We ran DFT-LDA on (Mg, Nb)-codoped GaN in the rocksalt structure (4.17% and 2.08% of cation sites, respectively) (fully relaxed, single Ga45Mg2NbN48 SQS) (remark: the same calculation in r2SCAN+rVV10 missed its lab check) and found that its ΔE relative to wurtzite is 776.6 meV per formula unit. We ran transition-state theory on HSE06-D3(BJ)//r2SCAN+rVV10 on the reaction N-H* + SiH3(NSi2H6) → N-SiH3* + disilazane (first ligand exchange) on (0001) surface of β-Si3N4 covered by 6.0 NH2 and 6.0 NH per nm² (lateral cell area of 1.50 nm²) (remark: r2SCAN+rVV10 missed its lab check on barriers; a higher saddle may lie on the way; a lower path may exist) and found that its log10 of the rate coefficient in s⁻¹ for crossing the barrier out of the adsorbed state at 300 °C is 3.9 and its log10 of the rate coefficient in s⁻¹ for crossing the barrier out of the adsorbed state at 400 °C is 5.0. We ran HSE on a missing Si atom (V(Si)) in zinc-blende Si0.5Ge0.5 (F-43m) (alloy with ordered site occupancies, energetically preferred defect structure taken separately for each charge) (remark: the spin is unsure; not checked against measurements) and found that its change in defect formation energy at -1.5% volumetric strain under hydrostatic deformation, charge state -1, Fermi level at the VBM is -108 meV, its change in defect formation energy at +1.5% volumetric strain under hydrostatic deformation, charge state -1, Fermi level at the VBM is 84 meV, its E_f(ε) − E_f(0) for charge state q = -1 with EF at the VBM, biaxial strain ε = +2% in the (001) plane, most favorable orientation is -124 meV, its strain-induced shift in formation energy for the lowest-energy defect orientation, uniaxial stress along [110], -1% strain, q = -1, EF = E_VBM is -130 meV and its strain-induced shift in formation energy for the lowest-energy defect orientation, uniaxial stress along [110], +1% strain, q = -1, EF = E_VBM is -27 meV. We ran GGA-PBEsol on diffusion of the pair of substitutional Cl and a vacancy on Ni sites along the Σ3 (111)[1-10] symmetric tilt grain boundary in CsCl-type NiAl (remark: not checked against measurements; a lower path may exist) and found that its energy barrier to migration along [1-10] is 2.57 eV, its energy barrier to migration along [11-2] is 2.57 eV, its lowest-direction migration energy relative to bulk is -0.23 eV and its migration barrier in the easiest direction minus the bulk's, plus the segregation energy is -2.41 eV. When loss of hydrogen to the surface, cyclo[CH2CHCHCHCH2CHCHCH]* → cyclo[CH2CHCHCHCHCHCHCH]* + H*, on Al-terminated θ-CuAl2(001) is calculated with harmonic transition-state theory on optB88-vdW//rev-vdW-DF2 (remark: the same calculation in rev-vdW-DF2 missed its lab check on barriers), the log10(k1/s⁻¹), forward step, T = 200 °C is 3.0, the log10(k1/s⁻¹), forward step, T = 300 °C is 4.8, the log10(k1/s⁻¹), forward step, T = 400 °C is 6.2 and the log10 of the reverse rate coefficient in s⁻¹ per surface site at 300 °C, for unit coverages of the reacting species is 6.1. We ran ωB97X-D3(BJ) on the NbBr4I···AlBrI2 product complex formed by gas-phase ligand exchange between NbBr5 and AlI3 (singlet spin state) and found that its Nb-Br bond length (bond that breaks during the reaction) is 2.74 angstrom, its Mayer bond order (MBO) of the Nb–Br bond cleaved during the reaction is 0.61, its Al-I bond length (bond that breaks during the reaction) is 4.10 angstrom, its Mayer bond order (MBO) of the Al–I bond cleaved during the reaction is 0.00, its Nb–I distance (bond formed in the reaction) is 2.62 angstrom and its Mayer bond index of the Nb-I bond that the reaction creates is 1.41. When the band of the bend of NH bonded to two Si (the higher in wavenumber of 2 such; one mode per cell) at the reacting site after the step N-H* + SiMe3(NMe2) → N-SiMe3* + HNMe2 on Si(100)-(2×1), with one NH2 and one H on each dimer, and every NH2 on the same side of the row (1.2 nm² cell) is calculated with rev-vdW-DF2 (remark: the product may have lower forms), the harmonic wavenumber is 1216 cm-1. When an Al substitutional (Al(C)) in carbon (Fd-3m) (defects of charge -1 at 1 × 10²⁰ cm⁻³, no scattering by free electrons or holes) is calculated with HSE06 (partly with r2SCAN force constants) + T-matrix and Boltzmann transport (remark: the same calculation in r2SCAN missed its lab check on dopants that give free carriers), the average phonon-defect scattering rate at 4 THz is 0.26 ns⁻¹, the average phonon-defect scattering rate at 6 THz is 1.6 ns⁻¹, the average phonon-defect scattering rate at 8 THz is 7.4 ns⁻¹, the average phonon-defect scattering rate at 12 THz is 320 ns⁻¹, the average phonon-defect scattering rate at 16 THz is 150 ns⁻¹ and the average phonon-defect scattering rate at 24 THz is 110 ns⁻¹. When an O atom (neighbours Ga at 1.92 Å (which has 4 O), Zn at 1.99 Å (4 O), Zn at 2.06 Å (4 O), In at 2.28 Å (6 O); 2.36 Å from the defect) at an O vacancy holding one H (charge +1; as H on metal; the missing O was bonded to 2 Ga and 1 Zn; nearest metals Ga at 1.7 Å, Ga at 1.9 Å, Zn at 2.0 Å, In at 3.2 Å and Zn at 3.4 Å) in amorphous phase of In-Ga-Zn-O with 1:1:2 cation stoichiometry is calculated with r²SCAN (remark: not checked against measurements; a learned potential made the glass; without the cell's charged background, about 0.2 eV higher per unit of positive charge; with the core hole its sign may differ), the initial-state O 1s core-level binding energy shift relative to the O average in the defect-free film is 0.57 eV and the defect-induced initial-state shift in the O 1s binding energy of the same atom is 0.87 eV. We ran scalar-relativistic MP2 on a neutral K atom interacting with a neutral Ba atom in vacuum (lowest potential curve found, separated-atom asymptote set to zero) (remark: not checked against measurements) and found that its interaction energy ΔE_int at 1.5 Å is 36.91 eV, its interaction energy ΔE_int at 1.6 Å is 27.05 eV, its interaction energy ΔE_int at 1.8 Å is 15.18 eV, its interaction energy ΔE_int at 2 Å is 8.708 eV, its interaction energy ΔE_int at 2.2 Å is 5.314 eV and its interaction energy ΔE_int at 2.4 Å is 3.493 eV. We ran HSE on a N substitutional on O (N(O)) in beta-gallia (charge +2, spin 1/2, on the O site with 3 Ga at a mean 1.91 Å, about C1 symmetry, nucleus: Ga with 3 O at 1.81 to 1.84 Å and 1 N at 1.95 Å, 1.95 Å from the atom with the most spin) (remark: the isotropic part lacks core polarization) and found that its ⁶⁹Ga isotropic hyperfine coupling is -86.3 MHz and its b(⁶⁹Ga) (axial hf term, A∥ = a + 2b) is 3.23 MHz. We ran ωB97X-D3(BJ) on the vapor-phase conversion of Ga(CH3)3 and BCl3 into Ga(CH3)2Cl and BCl2CH3 by exchange of ligands and found that its entropy change from separated reactants to the transition state on the singlet potential energy surface at 298 K and 1 bar is -174.1 J/(mol K) and its ZPE contribution to ΔH‡ relative to the separated reactants on the singlet surface is 6.0 kJ mol⁻¹.